CdCaO2 (P4/mmm, tetragonal); HSE06 with spin-orbit coupling where it matters, at 300 K; HSE06 electron DOS mass: 0.23 m_0
TiZrPb2O6 (I4mm, tetragonal); HSE06 with spin-orbit coupling where it matters, at 300 K; HSE06 electron DOS mass: 0.38 m_0
CaY2O4 (Pnma), carriers: both; HSE06 with spin-orbit coupling where it matters, at 300 K; HSE06 electron DOS mass: 0.92 m_0; hole density-of-states effective mass (HSE06): 3.51 m_0
rutile SnO2; HSE06 with spin-orbit coupling where it matters, at 300 K; HSE06 electron DOS mass: 0.23 m_0
Ti2SrBaO6 (P4/mmm, tetragonal); HSE06 with spin-orbit coupling where it matters, at 300 K; HSE06 electron DOS mass: 1.73 m_0
GaGeO3 (R-3, rhombohedral); HSE06 with spin-orbit coupling where it matters, at 300 K; HSE06 electron DOS mass: 0.73 m_0
InScN2 (Pna2_1, orthorhombic); HSE06 with spin-orbit coupling where it matters, at 300 K; HSE06 electron DOS mass: 0.46 m_0
Sn3WO6 (C2/c), carriers: electrons; HSE06 with spin-orbit coupling where it matters, at 300 K; HSE06 electron DOS mass: 1.17 m_0
Y3Ga5O12 (Ia-3d); HSE06 with spin-orbit coupling where it matters, at 300 K; HSE06 electron DOS mass: 0.34 m_0
β-TaON (P21/c); HSE06 with spin-orbit coupling where it matters, at 300 K; HSE06 electron DOS mass: 0.92 m_0
Au2BaO4 (I4_1/a, tetragonal); HSE06 with spin-orbit coupling where it matters, at 300 K; HSE06 electron DOS mass: 6.97 m_0
wurtzite BeO (P6_3mc, hexagonal); HSE06 with spin-orbit coupling where it matters, at 300 K; HSE06 electron DOS mass: 0.59 m_0
Sc4Y3LaO12 (Pm, monoclinic); HSE06 with spin-orbit coupling where it matters, at 300 K; HSE06 electron DOS mass: 3.68 m_0
GaAsO4 (C222_1, orthorhombic); HSE06 with spin-orbit coupling where it matters, at 300 K; HSE06 electron DOS mass: 0.47 m_0
cubic AlLaO3; HSE06 with spin-orbit coupling where it matters, at 300 K; HSE06 electron DOS mass: 0.73 m_0
double perovskite NbAlSr2O6; HSE06 with spin-orbit coupling where it matters, at 300 K; HSE06 electron DOS mass: 2.05 m_0
HfMgN2 (I4_1/amd, tetragonal); HSE06 with spin-orbit coupling where it matters, at 300 K; HSE06 electron DOS mass: 0.36 m_0
SnGeO4 (I4_1md, tetragonal); HSE06 with spin-orbit coupling where it matters, at 300 K; HSE06 electron DOS mass: 0.25 m_0
GaInN2 (I-42d, tetragonal); HSE06 with spin-orbit coupling where it matters, at 300 K; HSE06 electron DOS mass: 0.13 m_0
GaPtO4 (I4_1md, tetragonal); HSE06 with spin-orbit coupling where it matters, at 300 K (remark: without spin-orbit coupling); HSE06 electron DOS mass: 1.11 m_0
Sr3B2O6 (R-3c, rhombohedral); HSE06 with spin-orbit coupling where it matters, at 300 K; HSE06 electron DOS mass: 0.48 m_0
Zr6PrSb7O24 (P1, triclinic); HSE06 with spin-orbit coupling where it matters, at 300 K (remark: without spin-orbit coupling); HSE06 electron DOS mass: 1.83 m_0
zircon-type VBiO4; HSE06 with spin-orbit coupling where it matters, at 300 K; HSE06 electron DOS mass: 4.59 m_0
GaZn2PN4 (I-4, tetragonal); HSE06 with spin-orbit coupling where it matters, at 300 K; HSE06 electron DOS mass: 0.32 m_0